Computed values

## O2 Rb1 Tl1 (space group I-42d)
DFT (r2SCAN) results
formation energy per atom: -1.08 eV atom⁻¹

## orthorhombic Y2TiO5 (space group Pnma)
r²SCAN+rVV10 results
formation energy per atom: -3.79 eV atom⁻¹

## Cu1 N3 Ti2 (space group R-3m), non-spin-polarized
DFT (r2SCAN) results
formation energy per atom: -1.25 eV atom⁻¹

## ordered Mg0.5Cd0.5S (space group P2/m)
r²SCAN+rVV10 results
formation energy per atom: -1.17 eV atom⁻¹

## CrN (space group P-6m2)
DFT (r2SCAN) results
formation energy per atom: -0.53 eV atom⁻¹
experiment: CrN (Fm-3m): formation enthalpy = -123 kJ/mol (298 K)

## SrSO4 (strontium sulfate) (space group I41/a)
DFT (r2SCAN) results
formation energy per atom: -2.39 eV atom⁻¹
experiment: SrSO4 (celestite, Pnma): formation enthalpy = -345.3 kcal/mol (298 K)

## Ag2 Pt1 S4 Zn1 (space group C2/m)
r²SCAN+rVV10 results
formation energy per atom: -0.39 eV atom⁻¹

## Ge2 Mo3 (space group I4/m)
DFT (r2SCAN) results
formation energy per atom: -0.03 eV atom⁻¹